r²SCAN+U predicts that BaMn2O4 (P2_1/m) has a formation energy of -2.38 eV atom⁻¹.

hybrid DFT (HSE06) gives Ba2Ga2O5 (Pbca) a formation energy of -2.38 eV atom⁻¹.

DFT (r2SCAN) gives Sc3SiC3 (Cmcm) a formation energy of -0.61 eV atom⁻¹.

hybrid DFT (HSE06) predicts that Cu2HgSnTeS3 (Cm) has a formation energy of -0.35 eV atom⁻¹.

DFT (r2SCAN) predicts that BaSr2Zn4 (Immm) has a formation energy of -0.19 eV atom⁻¹.

DFT (r2SCAN) gives LaPdGa6 (P4/mmm) a formation energy of -0.58 eV atom⁻¹.

DFT (r2SCAN) predicts that Nb2B (I4/mcm) has a formation energy of -0.51 eV atom⁻¹.

hybrid DFT (HSE06) gives langasite-type Ba3Zn3(TeO6)(PO4)2 a formation energy of -2.31 eV atom⁻¹.